According to DFT-r2SCAN, Rh3Sb (space group Pm-3m) has a bulk modulus of 227 GPa. According to DFT-r2SCAN, Co₂RuIr (space group I4̄m2) has an electrons per atom (filled shells, Co 3d) of 7.7, a band centre from the Fermi level (filled shells, Co 3d) of -2.71 eV, an electrons per atom (filled shells, Ru 4d) of 7.3, a band centre from the Fermi level (filled shells, Ru 4d) of -3.30 eV, an electrons per atom (filled shells, Ir 5d) of 7.9 and a band centre from the Fermi level (filled shells, Ir 5d) of -3.76 eV. According to DFT-r2SCAN, recoil-free γ-ray resonance absorption by ruthenium-99 in Zr₂RuAl₃ (space group P6₃/mmc) has an isomer shift against Ru metal (Ru) of -0.17 mm/s, a quadrupole coupling (Ru) of 0.32 mm/s, a field gradient Vzz (Ru) of 4.19 ×10²¹ V/m² and a field gradient's asymmetry (Ru) of 0.00. According to DFT-HSE06, Rb₃Ce₂TbS₆ (space group C2/m) (remark: 4f levels left out) has a calculated least direct gap of 2.96 eV. At the r2SCAN+U level, Ba₂YMoO₆ (space group C2/m) shows a mean Bader charge (Ba) of 1.58 e, a mean Bader charge (Y) of 2.20 e, a mean Bader charge (Mo) of 2.67 e and a mean Bader charge (O) of -1.34 e. At the DFT-HSE06 level, Fe₂Cr₃O₁₂ (space group P1̄) shows a calculated band gap of 3.1 eV. At the DFT-r2SCAN level, ScZrPd₂ (space group Cmcm) shows an absorption of a small sphere in water (400 to 700 nm) of 22 μm²/μm³ and an absorption of a small sphere in water (700 to 1350 nm) of 5.6 μm²/μm³. According to r2SCAN+rVV10, Rb₃Ac₃NpS₈ (space group R3̄m) has a volume of 34 Å³ per atom. At the r2SCAN+SOC level, RuBi₄Br₂ (space group C2/m) shows a valence spin splitting of 0.00 meV, a valence spin splitting coefficient α of 0.00 eV Å, a conduction spin splitting of 0.00 meV and a conduction spin splitting coefficient α of 0.00 eV Å. According to r2SCAN+rVV10, Cd[B(OH)₄]₂·2H₂O (space group P2/c) has a mean electron effective mass of 0.54 electron masses. At the DFT-r2SCAN level, Sc2Mg2Ni (space group I4/mmm) shows a states at the Fermi level of 0.46 per eV per atom. According to r2SCAN+U, FeB2O4 (space group P-1) has a gap slope with pressure of -11.3 meV/GPa, a calculated gap slope with log volume of 1.89 eV, a calculated least direct gap slope with log volume of 2.42 eV, a log moment slope with log volume of 0.05 and a hydrostatic bulk modulus of 167 GPa. At the r2SCAN+SOC level, MgTiN₂ (space group Pnma) shows a r2SCAN gap with the coupling of 0.93 eV. According to DFT-r2SCAN, YPd2 (space group P6/mmm) has an interband ε2 (3 eV) of 14 and an interband ε2 (5 eV) of 5.3. At the r2SCAN+rVV10 level, C₁₂H₁₂N₂O₂S₂ (space group P2₁/c) shows a mean Bader basin volume (C) of 9.9 Å³, a mean Bader basin volume (H) of 5.9 Å³, a mean Bader basin volume (O) of 16.7 Å³, a mean Bader basin volume (N) of 9.4 Å³ and a mean Bader basin volume (S) of 25.8 Å³. According to DFT-r2SCAN, Zr₃ZnAl₃ (space group C2/m) has a unscreened plasma energy of free electrons of 4.19 eV, a least unscreened plasma energy over polarisations of 2.52 eV, a lowest plasmon of 15.90 eV, a sunlight absorbed by an opaque piece of 47 %, a daylight through a 10 nm film of 29 % and a width of hyperbolic range of 0.00 eV. At the DFT-r2SCAN level, WFe4Ir (space group F-43m) shows a mean Bader basin volume (W) of 15.0 Å³, a mean Bader basin volume (Fe) of 10.3 Å³ and a mean Bader basin volume (Ir) of 18.4 Å³. At the DFT-r2SCAN level, CaCu₃Pt₄O₁₂ (space group Im3̄) shows a mean spins with what they induce (Cu) of 1 μB. According to DFT-r2SCAN, MnInAlS₄ (space group Imma) has an electron density of states mass of 0.34 m_e, an effective density of conduction states at 300 K of 5e+18 per cm³, a distance to the next conduction band of its spin of 0.23 eV, a hole mass of 0.97 m_e, a hole density of states mass of 2.2 m_e and an effective density of valence states at 300 K of 8.3e+19 per cm³. At the DFT-r2SCAN level, SmCd₂ (space group P6/mmm) shows a field gradient Vzz (Cd) of 13.5 ×10²¹ V/m² and a field gradient's asymmetry (Cd) of 0.00. At the DFT-r2SCAN level, CrSbTe (space group P2₁3) shows a formation energy of -0.3 eV per atom. According to DFT-r2SCAN, Na₄H₂O (space group Pbam) has a calculated least direct gap of 2.83 eV. According to DFT-r2SCAN, AgBiSCl₂ (space group Cmcm) has an elastic constant (C11) of 61.5 GPa, an elastic constant (C12) of 27.6 GPa, an elastic constant (C13) of 34.5 GPa, an elastic constant (C22) of 45.3 GPa, an elastic constant (C23) of 36.6 GPa and an elastic constant (C33) of 105 GPa. According to DFT-r2SCAN, Ca₄PdAl₃ (space group Pmm2) has a field gradient Vzz (Pd) of -6.82 ×10²¹ V/m², a field gradient's asymmetry (Pd) of 0.70, a quadrupole coupling size (Pd) of 109 MHz and a highest NQR line (Pd) of 30.3 MHz.